{"compound": "h-ScN", "space_group": "P6_3/mmc, no. 194", "method": "mBJ", "computed smallest direct gap [eV]": 2.099, "measured": "ScN (rock-salt, Fm-3m): smallest direct gap 2.1 eV"}
{"compound": "cubic KBiHf2O6", "space_group": "Fm-3m, no. 225", "method": "PBEsol", "computed smallest direct gap [eV]": 0.955}